Computed values

NbNiIn intermetallic (F-43m, #216), evaluated at temperature T = 600 K by r2SCAN -> frequency at 50% cumulative lattice thermal conductivity for 100 nm grains 94 cm⁻¹, frequency at 90% cumulative lattice thermal conductivity for 100 nm grains 179 cm⁻¹
Li2FeSiO4 (Pmn21, #31), evaluated at temperature T = 300 K by r2SCAN+U -> frequency at 50% cumulative lattice thermal conductivity for 100 nm grains 93 cm⁻¹, frequency at 90% cumulative lattice thermal conductivity for 100 nm grains 237 cm⁻¹
BiScO4 (Cmmm), at 600 K by r2SCAN -> frequency at 50% cumulative lattice thermal conductivity for 100 nm grains 103 cm⁻¹, frequency at 90% cumulative lattice thermal conductivity for 100 nm grains 287 cm⁻¹
Cu3NbSeS3 (R3m, #160), evaluated at temperature T = 300 K by r2SCAN -> frequency at 50% cumulative lattice thermal conductivity for 100 nm grains 47 cm⁻¹, frequency at 90% cumulative lattice thermal conductivity for 100 nm grains 73 cm⁻¹